DFT (LDA) run on Cd2AgGaTe4 [I-42m] finished: volume = 30.9 Å³/atom
PET-MAD-S 1.6 (machine-learned potential) run on CaWO4 [P2/c], +1.6% biaxial strain in the (100) plane finished: energy relative to the unstrained cell = 3.297 meV/atom, mean in-plane stress, positive in tension = 2.603 GPa
DD-r2SCANH run on Na2AuCuSe2 (sodium gold copper selenide) [C2/m] finished: computed smallest direct gap = 2.050 eV
DFT-PBEsol run on intermetallic Cu7Al [P-6m2] finished: density = 8.410 g/cm³, mean distance to the nearest neighbour = 2.535 Å, lattice constant a = 5.092 Å, lattice constant c = 4.148 Å, mean distance from the Cu site to its 12 nearest neighbours = 2.544 Å
PET-OMat-S (machine-learned potential) run on intermetallic La2Ag3Al [Cm] (remark: without LO-TO splitting) finished: top optical phonon = 236 cm-1
PET-OMat-S (machine-learned potential) run on Ca2Bi2O7 (calcium bismuth oxide) [P-1] finished: shear modulus (Hill average) = 21.13 GPa, Young's modulus (Hill average) = 57.03 GPa, Poisson's ratio (Hill average) = 0.349, longitudinal speed of sound in a polycrystal = 4.081 km/s, transverse speed of sound in a polycrystal = 1.964 km/s, elastic Debye temperature = 256.6 K
PET-MAD-S 1.6 (machine-learned potential) run on intermetallic V2MoAu [P4/mmm] finished: elastic constant C44 = 102.7 GPa, Poisson's ratio (Hill average) = 0.316, longitudinal speed of sound in a polycrystal = 4.997 km/s, transverse speed of sound in a polycrystal = 2.593 km/s, elastic Debye temperature = 351.6 K
MS1 run on Ba1 Br1 Cl1 H4 O2 [Cm] finished: computed smallest direct gap = 5.572 eV
vdW-DF3-opt2 run on ordered In0.25Ga0.75As [Pmm2], ε_biax = +0.5% in the (010) plane finished: computed band gap = 0.00 eV; vs measured: In0.25Ga0.75As (alloy, F-43m): band gap 1.18 eV (film, strained on GaAs, optical measurement)
DFT-PBEsol run on Zr2WTiSi4 [Pm] finished: bulk modulus = 171 GPa
MACE-MPA-0+D3(BJ) (machine-learned potential) run on As1 B1 Ga1 N1 [P-6m2], P = 0.5 GPa (remark: doubtful: it relaxed to a cell whose proportions differ from the given one's by over 8%) finished: volume = 14.9 Å³/atom
PBEsol+DMFT run on intermetallic V2Mn3Al [Cmmm] finished: largest lasting moment of a d shell in the paramagnet = 1.082 μB, largest instantaneous moment of a d shell = 2.269 μB, mass enhancement of the quasiparticles = 2.143
DFT (r2SCAN) run on Mg2Cd3SSe4 [R3m], -0.75% biaxial strain in the (0001) plane finished: static permittivity = 8.3
vdW-DF run on scheelite-type BaMoO4 [I41/a], -0.75% biaxial strain in the (001) plane finished: energy relative to the unstrained cell = 0.601 meV/atom, mean in-plane stress, positive in tension = -0.726 GPa
DFT-PBEsol run on intermetallic Sr2Au [Pnnm], ε_biax = -1.2% in the (010) plane finished: lowest optical phonon at the zone centre (negative if imaginary) = 38.84 cm⁻¹
AM05 run on ordered Cu2ZnSi0.5Ge0.5Se2.5S1.5 [P1] finished: mean electron mass = 0.11 m_e
PET-OMat-S (machine-learned potential) run on Al1 As1 La1 P1 [Cm] finished: lowest optical phonon at the zone centre (negative if imaginary) = 60.31 cm⁻¹
DFT-PBEsol run on ZnIn2SnO6 [R3], -1.2% uniaxial strain along [0001] (remark: doubtful) finished: mean electronic relative permittivity = 5.011, long-wavelength refractive index (mean over directions) = 2.239
PET-OMat-S (machine-learned potential) run on intermetallic NbNi2 [C2/m] finished: highest zone-centre vibration of the computed cell = 269.7 cm⁻¹
DFT-PBEsol run on Be4 O1 Te3 [P-43m] finished: volume = 17.3 Å³/atom
DFT-PBEsol run on cubic perovskite SrFeO3 [Pm-3m] finished: density of states within about 0.2 eV of the Fermi level = 0.220 states/eV per atom, spin polarisation near the Fermi level = -30.81 %, largest spin moment on one atom = 2.713 μB; vs measured: ordered moment 2.7 μB (perovskite, for Fe, 77 K, helical spin structure)
mBEEF run on As1 Ca1 I1 Mg1 [R-3m] finished: computed smallest direct gap = 3.090 eV
optB86b-vdW run on MgZn2Sn2Se5 [R3m] (remark: doubtful: it includes the strain energy of another functional's geometry) finished: energy of formation = -0.59 eV/atom
DFT-PBEsol run on tetragonal YNbO4 [I41/a], +2.4% biaxial strain in the (001) plane, other dimensions held finished: lowest optical phonon at the zone centre (negative if imaginary) = 111.5 cm⁻¹, mean electronic relative permittivity = 4.765, long-wavelength refractive index (mean over directions) = 2.183, birefringence (extraordinary less ordinary index) = -0.081